Computed values

formula; symmetry; system; theory; result
TlLuCdTe₃; Cmcm, no. 63; -; HSE; theoretical Eg^dir 2.18 eV
NbB₂; P6₃/mmc, no. 194; -; r²SCAN; V/N 10.5 Å^3/atom
Ag₂TeCl₆; P3̄1m, no. 162; -; an optimally tuned hybrid (PBE-based); "tuned short-range exact-exchange mixing parameter 34.8 %; mean-square spread of the Wannier orbital chosen for optimal tuning 1.65 Å²"
RaBaHf₂O₆; Fm3̄m, no. 225; start: r²SCAN; G₀W₀@r2SCAN; "minimum direct G0W0 band gap (r2SCAN starting point) 5.69 eV; ΔEg (direct minus fundamental, G0W0 from r²SCAN) 0.00 eV"
YMg₂Cu₃As₄; P4/nmm, no. 129; spin polarization neglected; r²SCAN; V/N 17.3 Å^3/atom
AgHg₂AlSe₄; I4̄2m, no. 121; -; r2SCAN+rVV10; "density ρ 6.66 g/cm^3; formation energy ΔEcp relative to the most competing phases 17 meV/atom; cohesive energy 2.87 eV atom⁻¹"
CuMgNi₃O₅; C2, no. 5; -; r²SCAN; formation enthalpy -1.42 eV atom⁻¹
LiOsWO₆; P321, no. 150; compare: mixture; LDA against the same mixture; formation energy with respect to competing phases (LDA) 12 meV/atom